{"formula": "Ge(100)-p(2×2) (clean, buckled dimers)", "case": "Hf atom (bonded to 4 N, and to 2 Ge of the surface) of intact adsorbed Hf(NMe2)4, adsorbed at an areal density of 0.78/nm²", "xc": "r2SCAN ΔSCF on r2SCAN+rVV10 geometries", "remark": "not checked against measurements; less sure for a transition metal in a compound", "initial-state part of the Hf 4f7/2 shift (relative to Hf bonded to 4 N in gaseous Hf(NMe2)4) [eV]": 2.78}
{"formula": "bare (100) face of diamond, reconstructed 2×1 with symmetric dimers", "case": "Hf atom (bonded to 4 Cl, and to C of the surface) of intact adsorbed HfCl4, adsorbed at an areal density of 0.99/nm²", "xc": "r2SCAN ΔSCF on r2SCAN+rVV10 geometries", "remark": "not checked against measurements; a lower magnetic state wasn't used; less sure for a transition metal in a compound", "initial-state part of the Hf 4f7/2 shift (relative to Hf bonded to 4 Cl in gaseous HfCl4) [eV]": -0.13}